At the HSEsol level, a (100) surface slab of ZnSrAsF (about 8 Å thick, with phosphorus in place of the outermost arsenic) shows an ionization potential (IP) of 4.0 eV.

According to PET-MAD-S 1.6 (machine-learned potential), the (11-20) surface of Cs2AgAuTe2 [P-6m2] (9.5 Å film) has a surface energy γ of 0.2 J m⁻².

According to r2SCAN+D3(BJ), the (010) surface of SrZrSe3 [Pnma] (5.9 Å film) has an ionization potential (IP) of 6.1 eV.

According to HSE12, Ag4Au4Al [Cm] has a volume of 17 Å^3/atom.

According to HSE06, tetragonal Bi2HgSn2 [P4/mbm, no. 127] has a D(E) averaged from about 0.2 eV below to about 0.2 eV above EF of 0.412 states/eV per atom.

According to BEEF-vdW, Ba3Sr3Mg3ZnHg2N3 [Pmmm] has a D(E) averaged from about 0.4 eV below to about 0.4 eV above EF of 0.658 states/eV per atom and a ΔE_mix vs. Pmmm BaSrMgZnN and Pmmm BaSrMgHgN of 1.127 meV/atom.

At the r2SCAN+rVV10 level, tetragonal Ni4PdSc5 [P4/mmm, no. 123] shows a calculated energy band gap of 0.0 eV.

At the r2SCAN level, Ga substituting for Al in PdNi4AlP [P4/mmm] (1 in 4) shows a D(E) averaged from about 0.4 eV below to about 0.4 eV above EF of 0.280 states/eV per atom.

At the HSE06 level, Pb_Ag (site 2 of 2) in tetragonal SnAg2MgTe4 [I-4, no. 82] (1-in-8 replacement) shows a calculated largest spacing between adjacent energy levels near the Fermi level of 0.554 eV and a calculated energy gap between occupied and unoccupied states of 0.000 eV.

At the PBEsol level, neutral Vac_F (site 5 of 6) in a sheet of MnAs2F12 (45-atom supercell) shows a distance between the outermost atomic planes of 7.225 Å, a mean radial displacement of the defect's first coordination shell (positive outward) of -0.029 Å and a max. displacement of host atoms of 0.509 Å.

At the HSE06 level, orthorhombic Pt2ScGe [Cmcm, no. 63] shows a B0 of 174 GPa.

According to r2SCAN, tetragonal Pt5Ag4 [I4/mmm, no. 139] has a D(E) averaged from about 0.4 eV below to about 0.4 eV above EF of 0.811 states/eV per atom, a shear modulus (VRH average) of 51.33 GPa, a Young's modulus (Voigt–Reuss–Hill average) of 140.5 GPa, a stiffness matrix element C11 of 273.2 GPa, a stiffness matrix element C12 of 113.2 GPa and a stiffness matrix element C13 of 151.0 GPa.

According to PET-MAD-S 1.6 (machine-learned potential), Bi_Te (next to 3 Hf) in a sheet of ordered Hf0.75Ti0.25Te2 (1-in-24 replacement) has a substitution energy E_sub of 1.9 eV.

According to LDA, the (110) surface plane of B2 AgSc [Pm-3m, no. 221] (t_film = 9.6 Å) has a work function φ of 3.3 eV.

According to r2SCAN+rVV10, Pb6S3Se2Te [P-3m1] has a calculated largest spacing between adjacent energy levels near the Fermi level of 0.567 eV and a calculated energy gap between occupied and unoccupied states of 0.567 eV.

At the MACE-MPA-0 (machine-learned potential) level, tetragonal Ag3CuTh4As4O4 [I-42m, no. 121] shows a shear modulus (VRH average) of 54.89 GPa, a Young's modulus (Voigt–Reuss–Hill average) of 141.2 GPa, a highest Γ-point phonon frequency of the simulation cell of 464.9 cm^-1, a ΔE_mix vs. P4/nmm ThCuAsO and P4/nmm ThAgAsO of 12.00 meV/atom, a Poisson's ratio (Hill) of 0.286 and an aggregate compressional wave velocity VP of 4.329 km s⁻¹.

According to PBEsol, the (100) surface plane of orthorhombic VTi2O6 [Pnnm, no. 58] (t_film = 4.7 Å) has a magnetization M of 0.1 μB per atom.

At the HSE06+D3 level, a sheet of InSb3S6 [Cmc21] (2 layers) shows an ionization potential (IP) of 6.3 eV.

At the r2SCAN level, Ti_Ge (site 2 of 2) in 4H-Ge (1-in-32 replacement) shows a unit-cell edge length a of 4.015 Å, a length of lattice vector c of 13.21 Å, a mean dopant–neighbour distance over the 4 closest atoms of 2.513 Å and a ΔV_atom/V_atom of 1.080 %.

According to PBEsol, the (11-20) surface plane of trigonal CuNb2CS2 [P3m1, no. 156] (t_film = 8.3 Å) has a work function φ of 4.6 eV.

At the r2SCAN level, SrLaCu2Sb2 [P-3m1] shows a unit-cell edge length a of 4.447 Å and a length of lattice vector c of 8.928 Å.

According to AM05, Ni_Pt (next to 6 Pt and 6 Rh) in trigonal Pt7Rh2 [P-31m, no. 162] (1-in-21 replacement) has a spin polarization ratio near the Fermi energy of -2.94 % and a largest on-site spin moment of 0.688 Bohr magnetons.

According to PBEsol, the (100) surface plane of orthorhombic Cu2TlCsCl4 [I222, no. 23] (t_film = 11.1 Å) has an ionization potential (IP) of 5.3 eV.

At the r2SCAN+SOC level, the (110) surface plane of monoclinic Bi2Sn2Au3 [C2/m, no. 12] (t_film = 8.1 Å) (remark: doubtful: it includes the strain energy of another functional's geometry) shows a surface energy γ of 0.5 J m⁻².

At the HSE06 level, neutral Vac_Al in tetragonal AlInTiHf [P4mm, no. 99] (32-atom supercell) shows a D(E) averaged from about 0.4 eV below to about 0.4 eV above EF of 0.596 states/eV per atom.

According to PBEsol, orthorhombic Mo2W3Nb3 [Immm, no. 71] has a D(E) averaged from about 0.2 eV below to about 0.2 eV above EF of 0.480 states/eV per atom, a shear modulus (VRH average) of 106.6 GPa, a Young's modulus (Voigt–Reuss–Hill average) of 281.2 GPa, a Poisson's ratio (Hill) of 0.320, an aggregate compressional wave velocity VP of 5.532 km s⁻¹ and a shear sound speed (polycrystalline) of 2.848 km s⁻¹.

At the HSE06 level, hexagonal SnAg3 [P6_3/mmc, no. 194] shows a calculated energy band gap of 0.0 eV. In experiments on SnAg3 (Pmmn), the band gap is 0 eV (a metal, no gap).

At the HSE06 level, the (100) surface plane of monoclinic CoTa5 [C2/m, no. 12] (t_film = 4.8 Å) shows a spin polarization ratio near the Fermi energy of 15.69 % and a largest on-site spin moment of 1.889 Bohr magnetons.

According to HSE06, trigonal Rh6YbP4 [P3, no. 143] has a D(E) averaged from about 0.4 eV below to about 0.4 eV above EF of 0.370 states/eV per atom.

According to TASK, tetragonal B3N2P [I-4m2, no. 119] has a calculated minimum direct band gap of 2.168 eV.

According to r2SCAN, monoclinic AlAgCu2Ni [Pm, no. 6] has a formation energy per atom of 0.1 eV per atom.

According to PBEsol, a (001) surface slab of Co4Fe3 (roughly 10 Å in thickness, a {100} face of the cubic parent, outermost cobalt substituted with nickel) has an average nearest-neighbor distance ⟨dNN⟩ of 2.387 Å, a distance between the outermost atomic planes of 8.238 Å and a shortest interatomic distance between a substituted site and the remainder of the film of 2.362 Å.